Calculated properties

1. Hf2TiCrN4(100) surface (#119), d_slab = 6.6 Å: r2SCAN E_surf 1.4 J/m²
2. Heusler TiCo2Al (Fm-3m), (110) surface, 4.1 Å film: PBEsol E_surf 2.3 J/m²
3. KBH4 (P42/nmc), (001) surface, 13.0 Å film: PBEsol E_surf 0.1 J/m²
4. Ca4Zn3In(100) surface (#139), d_slab = 10.4 Å: PBEsol E_surf 0.7 J/m²
5. LaRhAsO(100) surface (#129), d_slab = 6.1 Å: r2SCAN E_surf 1.1 J/m²
6. Ta2WMoC4 (P3m1), (11-20) surface, 5.9 Å film: r2SCAN+SOC (remark: doubtful: it includes the strain energy of another functional's geometry) E_surf 3.2 J/m²
7. Au3Cu2 (Immm), (001) surface, 7.5 Å film: SevenNet-0 (machine-learned potential) E_surf 0.9 J/m² [lab value: Cu0.4Au0.6 (alloy): mean surface energy = 0.91 J/m² (1123 K)]
8. MgLaNO (Pca21), (100) surface, 14.2 Å film: r2SCAN+D3(BJ)-ATM E_surf 1.0 J/m²
9. LaCrS3(001) surface (#62), d_slab = 6.5 Å: SevenNet-l3i5 (machine-learned potential) E_surf 0.7 J/m²
10. MgCu2GeSe4 (I-42m), (100) surface, 11.4 Å film: HISS (remark: doubtful: it includes the strain energy of another functional's geometry) E_surf 0.8 J/m²
11. Ir2Cu3Al3(11-20) surface (#156), d_slab = 6.2 Å: HSE06 (remark: doubtful: it includes the strain energy of another functional's geometry) E_surf 1.6 J/m²
12. Pb3Sn2S3Se2(110) surface (#107), d_slab = 11.8 Å: GAM (remark: doubtful: it includes the strain energy of another functional's geometry) E_surf 0.0 J/m²
13. Hf2TiSiC4 (P3m1), (11-20) surface, 5.1 Å film: HISS (remark: doubtful: it includes the strain energy of another functional's geometry) E_surf 1.9 J/m²
14. MnCo3Al2(101) surface (#123), d_slab = 8.0 Å: PET-OMat-S (machine-learned potential) E_surf 2.6 J/m²
15. ordered BaSe0.5Te0.5(11-20) surface (#166), d_slab = 19.0 Å: LDA (remark: doubtful: it includes the strain energy of another functional's geometry) E_surf 0.6 J/m²
16. CsCdTlCl6(11-20) surface (#149), d_slab = 13.6 Å: r2SCAN+D3(BJ)-ATM E_surf 0.2 J/m²
17. Sc2Ru3Al (Cmmm), (010) surface, 19.7 Å film: HSE06 (remark: doubtful: it includes the strain energy of another functional's geometry) E_surf 2.0 J/m²
18. Mn4RhCo3(100) surface (#139), d_slab = 8.1 Å: AM05 (remark: doubtful: it includes the strain energy of another functional's geometry) E_surf 3.0 J/m²
19. UAg2Tl2Se4(010) surface (#12), d_slab = 4.2 Å: PBEsol E_surf 0.5 J/m²
20. Sc5Ru4In(101) surface (#123), d_slab = 9.4 Å: PBEsol E_surf 2.2 J/m²
21. Fe4IrAl5(110) surface (#123), d_slab = 8.2 Å: MACE-MPA-0 (machine-learned potential) E_surf 1.8 J/m²
22. RhNiCuGa(110) surface (#216), d_slab = 6.1 Å: r2SCAN E_surf 1.9 J/m²
23. TiAl6 (C2/m), (100) surface, 4.7 Å film: PBEsol E_surf 1.1 J/m²
24. Ta5W4Pd(101) surface (#123), d_slab = 12.7 Å: r2SCAN E_surf 3.3 J/m²
25. ScIn2N3(10-10) surface (#164), d_slab = 11.3 Å: r2SCAN E_surf 2.7 J/m²
26. Co2PdAl3(110) surface (#123), d_slab = 4.0 Å: HSE06 (remark: doubtful: it includes the strain energy of another functional's geometry) E_surf 1.4 J/m²
27. CoCr2Se4(001) surface (#12), d_slab = 5.4 Å: PET-OMat-S (machine-learned potential) (remark: doubtful: the cells may differ in a second way, such as a distortion that only some of them made, so their differences needn't come from the stated change) E_surf 0.8 J/m²
28. ordered Ba0.75Sr0.25(11-20) surface (#187), d_slab = 6.4 Å: PET-OMAD-S (machine-learned potential) E_surf 0.3 J/m²
29. TiMnIrSn(110) surface (#216), d_slab = 4.4 Å: PBEsol+SOC (remark: doubtful: it includes the strain energy of another functional's geometry) E_surf 1.7 J/m²
30. LiAuH2(11-20) surface (#166), d_slab = 7.8 Å: optB86b-vdW (remark: doubtful: it includes the strain energy of another functional's geometry) E_surf 0.5 J/m²
31. HfMoSb4(010) surface (#8), d_slab = 3.6 Å: HSE06 (remark: doubtful: it includes the strain energy of another functional's geometry) E_surf 1.0 J/m²
32. MgRuO4 (P2/c), (001) surface, 12.6 Å film: r2SCAN E_surf 1.1 J/m²